Computed values

We ran r2SCAN ΔSCF on r2SCAN+rVV10 geometries on a surface W atom (bonded to 10 W, and to I of the adsorbate; level with the adsorbate-free surface's top heavy atom; one of 3 alike) beside reacted EtI (split into C2H5 (on W) and I (on W)) on clean (110) surface of tungsten (coverage 0.88 per nm²) (remark: its lab check passed, but had no case like this; other products may be lower) and found that its W 4f7/2 binding energy (referenced to the Fermi level, calibrated to one measured line) is 31.17 eV, its ΔBE(W 4f7/2) vs. the substrate peak is -0.22 eV, its initial-state W 4f7/2 chemical shift referenced to the substrate signal is -0.02 eV and its W 4f7/2 core-level shift from the substrate line (final-state part only) is -0.20 eV.